ordered Zr0.25Hf0.75N in I4/mmm | hybrid DFT (HSE06) | average DOS within approximately ±0.2 eV of the Fermi level 0.259 states/eV per atom
Rh2PtCuAl4 in C222 | vdW-DF3-opt1 | average DOS within approximately ±0.2 eV of the Fermi level 0.300 states/eV per atom
HfZr2TiN4 in P-6m2 | vdW-DF3-opt2 | average DOS within approximately ±0.2 eV of the Fermi level 0.296 states/eV per atom
YRh2NiB in P4/mmm, uniaxial [100] strain of +1% | DFT (PBEsol) | average DOS within approximately ±0.2 eV of the Fermi level 0.063 states/eV per atom | strain energy per atom 1.257 meV atom⁻¹ | uniaxial stress (tension positive) 2.939 GPa
Al5N2As3 in R3m, at a pressure of 3 GPa | DFT (r2SCAN) | average DOS within approximately ±0.2 eV of the Fermi level 0.041 states/eV per atom
BaSrCu2Ga2 in P-3m1 | DFT (r2SCAN) | average DOS within approximately ±0.2 eV of the Fermi level 0.908 states/eV per atom | Drude plasma energy ħω_p averaged over directions 4.724 eV | Drude ħω_p (ab-plane component) 5.271 eV | direction-averaged ρλ 12.64 10⁻¹⁶ Ω m² | basal-plane ρλ 10.92 10⁻¹⁶ Ω m² | out-of-plane (c-axis) ρλ product 18.46 10⁻¹⁶ Ω m²
Ca2RhLiN in P4/mmm, lattice fixed to that of Ca2RhAgN | SG4 | average DOS within approximately ±0.2 eV of the Fermi level 0.511 states/eV per atom
Mg3Hf4Zr2 in P-1, at 3 GPa | SG4 | average DOS within approximately ±0.2 eV of the Fermi level 0.580 states/eV per atom
Ta2NbAsP2 in Amm2, uniaxially strained by -3% along [001], zero transverse strain | DFT (PBEsol) | average DOS within approximately ±0.2 eV of the Fermi level 0.153 states/eV per atom | strain energy per atom 13.57 meV atom⁻¹ | uniaxial stress (tension positive) -9.223 GPa
Ag3Sb in Pmmn, (010) plane strained biaxially by +1.5% | r2SCAN+SOC | average DOS within approximately ±0.2 eV of the Fermi level 0.186 states/eV per atom | strain energy per atom 2.750 meV atom⁻¹ | mean in-plane normal stress in the tension-positive convention 1.528 GPa
rutile RuO2, +3% biaxial (110) strain at constant perpendicular cell length | r2SCAN+SOC | average DOS within approximately ±0.2 eV of the Fermi level 0.530 states/eV per atom | strain energy per atom 40.58 meV atom⁻¹ | mean in-plane normal stress in the tension-positive convention 19.32 GPa
LaAlSi in P-6m2 | AM05+SOC | average DOS within approximately ±0.2 eV of the Fermi level 0.189 states/eV per atom
Cd3Pt4In in I4/mmm | DFT (PBEsol) | average DOS within approximately ±0.2 eV of the Fermi level 0.260 states/eV per atom | modulus of rigidity (Hill average) 59.01 GPa | Young's modulus (Voigt–Reuss–Hill average) 158.6 GPa | C11 226.1 GPa | C12 134.7 GPa | C13 143.0 GPa
Ca2Zn3Al in Cm | r2SCAN+SOC | average DOS within approximately ±0.2 eV of the Fermi level 0.416 states/eV per atom
MgPt5As in P4/mmm | DFT (PBEsol) | average DOS within approximately ±0.2 eV of the Fermi level 0.430 states/eV per atom
YCuAg in C2/m | DFT (r2SCAN) | average DOS within approximately ±0.2 eV of the Fermi level 0.478 states/eV per atom | Drude plasma energy ħω_p averaged over directions 4.278 eV | direction-averaged ρλ 15.46 10⁻¹⁶ Ω m²
NiSn in P6_3/mmc | OFR2 | average DOS within approximately ±0.2 eV of the Fermi level 0.513 states/eV per atom | Fermi-surface average of v_F 7.099 10⁵ m/s
ordered ScSb0.5P0.5 in P6_3/mmc | SCAN+rVV10 | average DOS within approximately ±0.2 eV of the Fermi level 0.293 states/eV per atom
TiIrGeSi in P4mm, lattice fixed to that of RuIrGeSi | r2SCAN+SOC | average DOS within approximately ±0.2 eV of the Fermi level 0.449 states/eV per atom | Fermi-surface average of v_F 4.199 10⁵ m/s
HfRhPtSi in I-4m2 | DFT (PBEsol) | average DOS within approximately ±0.2 eV of the Fermi level 0.602 states/eV per atom | Fermi-surface average of v_F 3.573 10⁵ m/s | Drude plasma energy ħω_p averaged over directions 4.153 eV | direction-averaged ρλ 13.07 10⁻¹⁶ Ω m² | out-of-plane (c-axis) ρλ product 13.15 10⁻¹⁶ Ω m²
TiPtAl5 in P4/mmm | hybrid DFT (HSE06) | average DOS within approximately ±0.2 eV of the Fermi level 0.314 states/eV per atom
BaSrZn2SiGa in P3m1 | r2SCAN+SOC (remark: doubtful: the average over energy may be far from the value at the Fermi level itself, and can even change the other way) | average DOS within approximately ±0.2 eV of the Fermi level 0.525 states/eV per atom
1T-NbTe2 in P-3m1 | DFT (LDA) | average DOS within approximately ±0.2 eV of the Fermi level 0.655 states/eV per atom | Fermi-surface average of v_F 4.525 10⁵ m/s
L12 TiAl3 in Pm-3m, +1% uniaxial strain along [110], other dimensions held | GW (G0W0@PBE) | average DOS within approximately ±0.2 eV of the Fermi level 0.624 states/eV per atom | Fermi-surface average of v_F 5.224 10⁵ m/s
V3Au2 in I4/mmm, on the lattice of Ta3Au2 | DFT (PBEsol) | average DOS within approximately ±0.2 eV of the Fermi level 0.997 states/eV per atom | spin polarization around the Fermi energy -2.42 % | maximum atom-resolved spin moment 0.518 μ_B
IrPd3Zn4 in P4/mmm | WC | average DOS within approximately ±0.2 eV of the Fermi level 0.262 states/eV per atom
YZn6Sb in P4/mmm, lattice fixed to that of YPd6Sb | DFT (r2SCAN) | average DOS within approximately ±0.2 eV of the Fermi level 0.454 states/eV per atom
NbW3 in Immm, at a pressure of 6 GPa | DFT (LDA) | average DOS within approximately ±0.2 eV of the Fermi level 0.396 states/eV per atom | Fermi-surface average of v_F 7.883 10⁵ m/s
Mn2InSn in P4/mmm | DFT (r2SCAN) (remark: not the ground state) | average DOS within approximately ±0.2 eV of the Fermi level 0.725 states/eV per atom | Fermi-surface average of v_F 4.499 10⁵ m/s | spin polarization around the Fermi energy -48.50 % | maximum atom-resolved spin moment 4.054 μ_B
Ir2CuZn4 in Cmmm | DFT (PBEsol) | average DOS within approximately ±0.2 eV of the Fermi level 0.250 states/eV per atom | modulus of rigidity (Hill average) 66.10 GPa | Young's modulus (Voigt–Reuss–Hill average) 175.4 GPa | polycrystalline Poisson's ratio ν (Hill average) 0.327 | polycrystalline longitudinal sound velocity 4.676 km/s | speed of sound (shear waves, polycrystal) 2.372 km/s
CrB-type YSi, uniaxial [100] strain of +0.8% | OFR2 | average DOS within approximately ±0.2 eV of the Fermi level 0.502 states/eV per atom | Fermi-surface average of v_F 4.526 10⁵ m/s | strain energy per atom 0.498 meV atom⁻¹ | uniaxial stress (tension positive) 1.130 GPa
Sr2AgZn in Fm-3m | r2SCAN-L | average DOS within approximately ±0.2 eV of the Fermi level 0.866 states/eV per atom | Fermi-surface average of v_F 5.028 10⁵ m/s